First-principles data

1. CaLiIn5 in P4/mmm: PBEsol N(E) within ~0.2 eV of EF 0.473 states/eV per atom
2. beta-ZrSi in Cmcm, +2.4% uniaxial strain along [010]: HSE06 N(E) within ~0.2 eV of EF 0.218 states/eV per atom, mean Fermi speed 6.111 10⁵ m/s, elastic strain energy 9.903 meV atom⁻¹, applied uniaxial stress (σ > 0 for tension) 7.322 GPa
3. FeIr2Rh in I-4m2, at 6 gigapascals: r²SCAN N(E) within ~0.2 eV of EF 0.693 states/eV per atom, mean Fermi speed 4.078 10⁵ m/s, near-EF spin polarization 8.14 %, largest local spin magnetic moment μ_spin 3.219 μB
4. diindium sulfide in Cmcm, under biaxial strain of -4.5% in the (001) plane, other dimensions fixed: optB86b-vdW N(E) within ~0.2 eV of EF 0.232 states/eV per atom
5. V2Au in C2/m, -2.4% strain applied along the [001] axis: PBEsol N(E) within ~0.2 eV of EF 1.000 states/eV per atom, elastic strain energy 2.605 meV atom⁻¹, applied uniaxial stress (σ > 0 for tension) -2.372 GPa
6. A15 V3Pt in Pm-3n: MS-PBEl N(E) within ~0.2 eV of EF 1.349 states/eV per atom
7. Nb3CoAl3Si2 in P-62m: LDA N(E) within ~0.2 eV of EF 0.438 states/eV per atom
8. InGa2AsSb2 in P3m1, -1.2% biaxial strain in the (0001) plane: r²SCAN N(E) within ~0.2 eV of EF 0.053 states/eV per atom, elastic strain energy 2.938 meV atom⁻¹, avg. in-plane stress (+ = tension) -1.392 GPa
9. Ti3InB in Pm-3m: r2SCAN+SOC N(E) within ~0.2 eV of EF 0.661 states/eV per atom
10. HfPdZn4 in P4/mmm: LDA N(E) within ~0.2 eV of EF 0.459 states/eV per atom
11. InNiSn in P4/nmm: PBEsol N(E) within ~0.2 eV of EF 0.379 states/eV per atom, shear modulus (VRH average) 43.08 GPa, modulus of elasticity (Hill average) 111.2 GPa, C11 144.4 GPa, C12 64.39 GPa, C13 46.03 GPa
12. TiWP in Pmmn: r²SCAN N(E) within ~0.2 eV of EF 0.582 states/eV per atom
13. HfMoSi in Fmmm: r2SCAN+SOC N(E) within ~0.2 eV of EF 0.656 states/eV per atom
14. InAl3N3Sb in Pm: r²SCAN N(E) within ~0.2 eV of EF 0.176 states/eV per atom
15. Sc2SnP in R-3m: LAK N(E) within ~0.2 eV of EF 0.340 states/eV per atom, mean Fermi speed 5.486 10⁵ m/s
16. IrPd in P4/mmm: optB86b-vdW N(E) within ~0.2 eV of EF 1.256 states/eV per atom, mean Fermi speed 4.001 10⁵ m/s, direction-averaged Drude plasma frequency 7.602 eV, in-plane Drude plasma frequency 7.686 eV, ħω_p,c 7.432 eV, (ρλ)_avg over directions 4.902 10⁻¹⁶ Ω m²